DFT results

## gaseous IF5⁺, doublet, cation of: iodine pentafluoride
ωB97X-D3(BJ) results
net atomic charge of iodine in the Hirshfeld scheme: 1.21 e
minimum Hirshfeld atomic charge q(F): -0.05 e
most positive fluorine Hirshfeld atomic charge: -0.02 e
Hirshfeld Nα − Nβ for the I atom: 0.32
lowest spin population on an individual fluorine atom from Hirshfeld analysis: -0.01
highest fluorine atomic spin population (Hirshfeld): 0.17

## gaseous IBr⁻, doublet, anion of: iodine monobromide
ωB97X-D3(BJ) results
net atomic charge of iodine in the Hirshfeld scheme: -0.47 e
net atomic charge of bromine in the Hirshfeld scheme: -0.53 e
Hirshfeld Nα − Nβ for the I atom: 0.58
Hirshfeld Nα − Nβ for the Br atom: 0.42

## gaseous IF7⁻, doublet, anion of: iodine heptafluoride
ωB97X-D3(BJ) results
net atomic charge of iodine in the Hirshfeld scheme: 0.92 e
minimum Hirshfeld atomic charge q(F): -0.31 e
most positive fluorine Hirshfeld atomic charge: -0.26 e
Hirshfeld Nα − Nβ for the I atom: 0.16
lowest spin population on an individual fluorine atom from Hirshfeld analysis: 0.07
highest fluorine atomic spin population (Hirshfeld): 0.17

## gaseous IO2, name: iodine dioxide
ωB97X-D3(BJ) results
net atomic charge of iodine in the Hirshfeld scheme: 0.70 e
charge on each oxygen atom by Hirshfeld partitioning: -0.35 e
Hirshfeld Nα − Nβ for the I atom: 0.43
Hirshfeld spin density on each oxygen atom: 0.29